TiO2(101) [I41/amd]/trigonal BaSb2O6(10-11) interface by r²SCAN+rVV10 with HSE06 band edges -> valence-band edge of TiO2 above that of BaSb2O6 0.778 eV, conduction-band edge of TiO2 above that of BaSb2O6 -0.495 eV
hexagonal MoS2(0001)/cubic RbI(100) interface by r²SCAN+rVV10 with HSE06 band edges -> valence-band edge of MoS2 above that of RbI 0.277 eV, conduction-band edge of MoS2 above that of RbI -2.88 eV
trigonal MgCl2(0001)/tetragonal LaOF(101) interface by r²SCAN+rVV10 with HSE06 band edges -> valence-band edge of MgCl2 above that of LaOF -2.43 eV, conduction-band edge of MgCl2 above that of LaOF -1.82 eV
orthorhombic LaLuO3(100)/orthorhombic LaInO3(100) interface by r²SCAN+rVV10 with HSE06 band edges -> valence-band edge of LaLuO3 above that of LaInO3 -0.156 eV, conduction-band edge of LaLuO3 above that of LaInO3 2.05 eV
cubic SrS(100)/orthorhombic Al4CO4(010) interface by r²SCAN+rVV10 with HSE06 band edges -> valence-band edge of SrS above that of Al4CO4 1.99 eV, conduction-band edge of SrS above that of Al4CO4 0.202 eV
cubic CaO(100)/NaCl-type TbN(100) interface, coincidence cell 2 by r²SCAN+rVV10 with HSE06 band edges (remark: 4f levels left out) -> valence-band edge of CaO above that of TbN -2.19 eV, conduction-band edge of CaO above that of TbN 2.39 eV
tetragonal GeO2(100)/tetragonal MnO2(100) interface by r²SCAN+rVV10 with HSE06 band edges -> valence-band edge of GeO2 above that of MnO2 -0.257 eV, conduction-band edge of GeO2 above that of MnO2 1.72 eV
trigonal MgO2H2(0001)/cubic CdS(111)A interface by r²SCAN+rVV10 with HSE06 band edges -> valence-band edge of MgO2H2 above that of CdS -1.48 eV, conduction-band edge of MgO2H2 above that of CdS 2.96 eV
R-3m RbPrSe2(10-14) on P42/mnm TiO2(100) by r²SCAN+rVV10 with HSE06 band edges (remark: 4f levels left out) -> valence-band edge of RbPrSe2 above that of TiO2 2.27 eV, conduction-band edge of RbPrSe2 above that of TiO2 1.41 eV
4H SiC(10-10)/orthorhombic ZnSiN2(100) interface, coincidence cell 2 by r²SCAN+rVV10 with HSE06 band edges -> valence-band edge of SiC above that of ZnSiN2 0.0916 eV, conduction-band edge of SiC above that of ZnSiN2 -1.65 eV
B1 LiF(100)/rhombohedral BaTiO3(11-20) interface by r²SCAN+rVV10 with HSE06 band edges -> valence-band edge of LiF above that of BaTiO3 -2.44 eV, conduction-band edge of LiF above that of BaTiO3 5.75 eV
orthorhombic ScAlN2(010) [wurtzite (10-10)]/rhombohedral Al2O3(01-12) interface by r²SCAN+rVV10 with HSE06 band edges -> valence-band edge of ScAlN2 above that of Al2O3 1.92 eV, conduction-band edge of ScAlN2 above that of Al2O3 -2.07 eV
tetragonal SnO2(100)/rhombohedral Al2O3(0001) interface by r²SCAN+rVV10 with HSE06 band edges -> valence-band edge of SnO2 above that of Al2O3 -1.44 eV, conduction-band edge of SnO2 above that of Al2O3 -6.78 eV
M-GdNbO4(110)/cubic CdTe(110) interface by r²SCAN+rVV10 with HSE06 band edges (remark: 4f levels left out) -> valence-band edge of GdNbO4 above that of CdTe -1.90 eV, conduction-band edge of GdNbO4 above that of CdTe 2.00 eV
B1 MgO(100)/tetragonal LaOF(100) interface, coincidence cell 2 by r²SCAN+rVV10 with HSE06 band edges -> valence-band edge of MgO above that of LaOF 0.431 eV, conduction-band edge of MgO above that of LaOF 0.730 eV
cubic CaS(100)/tetragonal Sr2ZnN2(001) interface by r²SCAN+rVV10 with HSE06 band edges -> valence-band edge of CaS above that of Sr2ZnN2 -0.385 eV, conduction-band edge of CaS above that of Sr2ZnN2 1.39 eV
Fm-3m RbCl(100) on P63/mmc InGaO3(10-12) by r²SCAN+rVV10 with HSE06 band edges -> valence-band edge of RbCl above that of InGaO3 1.04 eV, conduction-band edge of RbCl above that of InGaO3 4.03 eV
B1 MgO(100)/trigonal CaCd2Sb2(10-11) interface by r²SCAN+rVV10 with HSE06 band edges -> valence-band edge of MgO above that of CaCd2Sb2 -3.34 eV, conduction-band edge of MgO above that of CaCd2Sb2 2.77 eV
orthorhombic SrZrO3(010)/monoclinic V2Se9(110) interface by r²SCAN+rVV10 with HSE06 band edges -> valence-band edge of SrZrO3 above that of V2Se9 -2.01 eV, conduction-band edge of SrZrO3 above that of V2Se9 1.76 eV
monoclinic Ga2O3(100)/trigonal Si3N4(10-10) interface by r²SCAN+rVV10 with HSE06 band edges -> valence-band edge of Ga2O3 above that of Si3N4 -1.27 eV, conduction-band edge of Ga2O3 above that of Si3N4 -3.25 eV
Fd-3m MgAl2O4(110) on F-43m SiGe(110) by r²SCAN+rVV10 with HSE06 band edges -> valence-band edge of MgAl2O4 above that of SiGe -4.65 eV, conduction-band edge of MgAl2O4 above that of SiGe 1.61 eV
Fm-3m RbI(100) on Pcca BiGaO3(001) by r²SCAN+rVV10 with HSE06 band edges -> valence-band edge of RbI above that of BiGaO3 0.231 eV, conduction-band edge of RbI above that of BiGaO3 1.90 eV
trigonal MgO2H2(0001)/hexagonal CdSe(10-10) interface by r²SCAN+rVV10 with HSE06 band edges -> valence-band edge of MgO2H2 above that of CdSe 0.152 eV, conduction-band edge of MgO2H2 above that of CdSe 5.24 eV
cubic KMgF3(100)/rhombohedral LiCoO2(10-14) interface by r²SCAN+rVV10 with HSE06 band edges -> valence-band edge of KMgF3 above that of LiCoO2 -3.72 eV, conduction-band edge of KMgF3 above that of LiCoO2 1.82 eV
Fm-3m LiF(100) on C2/c Li3TaO4(001) by r²SCAN+rVV10 with HSE06 band edges -> valence-band edge of LiF above that of Li3TaO4 -2.30 eV, conduction-band edge of LiF above that of Li3TaO4 3.39 eV
tetragonal TmOI(001)/tetragonal Bi2O2Se(101) interface by r²SCAN+rVV10 with HSE06 band edges (remark: 4f levels left out) -> valence-band edge of TmOI above that of Bi2O2Se -1.61 eV, conduction-band edge of TmOI above that of Bi2O2Se 1.46 eV
P63mc GaN(10-10) on P42/mnm MgSb2O6(001) by r²SCAN+rVV10 with HSE06 band edges -> valence-band edge of GaN above that of MgSb2O6 1.03 eV, conduction-band edge of GaN above that of MgSb2O6 0.960 eV
cubic NaF(100)/tetragonal RbAlF4(001) interface by r²SCAN+rVV10 with HSE06 band edges -> valence-band edge of NaF above that of RbAlF4 -0.573 eV, conduction-band edge of NaF above that of RbAlF4 -1.40 eV
P3121 AlPO4(10-10) on R-3c Fe2O3(01-12), fit 2 by r²SCAN+rVV10 with HSE06 band edges -> valence-band edge of AlPO4 above that of Fe2O3 -3.35 eV, conduction-band edge of AlPO4 above that of Fe2O3 1.05 eV
monoclinic HfO2(10-1)/orthorhombic CdP2(010) interface by r²SCAN+rVV10 with HSE06 band edges -> valence-band edge of HfO2 above that of CdP2 -3.57 eV, conduction-band edge of HfO2 above that of CdP2 -0.0266 eV
cubic PbF2(110)/monoclinic As2Se3(010) interface by r²SCAN+rVV10 with HSE06 band edges -> valence-band edge of PbF2 above that of As2Se3 -1.62 eV, conduction-band edge of PbF2 above that of As2Se3 1.85 eV
trigonal MgCl2(0001)/orthorhombic GeSe(100) interface by r²SCAN+rVV10 with HSE06 band edges -> valence-band edge of MgCl2 above that of GeSe -4.09 eV, conduction-band edge of MgCl2 above that of GeSe 1.58 eV